Simulation summary

r²SCAN+rVV10 predicts that the reaction [CHO2]* + MoO2Cl2 → Cl* + [CHO2]MoO2Cl at a full inhibitor layer of HCOOH (bound by HCOOH + OH* → CHO2* + H2O; 4.1 per nm²), less one molecule per cell, on amorphous SiO$_2$ with 4.1 OH/nm² (in-plane cell area 1.45 nm²) (remark: not checked against measurements; one patch of a glass that a learned potential made; the slab has a lower form) has a transition-state energy relative to the separated reactants of 0.59 eV, an E$_a$ from the adsorbed state of 1.63 eV, a ΔE$_{rxn}$ (separated reactants → adsorbed products) of -0.23 eV and a reaction energy including product desorption, relative to the separated reactants of 0.40 eV.